{"compound": "amorphous-phase InGaZnO₄", "system": "In atom (bonded to 6 O; 3.71 Å from the defect) at interstitial H (charge -1; as H on metal; nearest metals Zn at 1.7 Å, In at 1.8 Å, Zn at 2.8 Å, In at 2.8 Å and Ga at 2.9 Å)", "method": "r2SCAN meta-GGA", "remark": "not checked against measurements; a learned potential made the glass; usually not the lowest form at this charge; without the cell's charged background, about 0.2 eV higher per unit of positive charge; with the core hole its sign may differ", "initial-state indium 1s core-electron binding energy minus its mean value in the film without defects [eV]": 0.13, "change in the atom's initial-state In 1s binding energy on introducing the defect [eV]": 0.08}